Q: What does DFT (r2SCAN) give for vacancy-mediated migration of iron in molybdenum phosphide in P6̄m2 (on Mo's site, paired with a vacancy of Mo, rich limits set by the pure elements or spontaneous vacancies, ignoring other compounds) (remark: this method missed its lab check; diffusion in real samples may be far faster)?
A: The activation energy of diffusion with equilibrium vacancies, Mo-rich is 6.06 eV and the activation energy of diffusion with equilibrium vacancies, P-rich is 4.64 eV.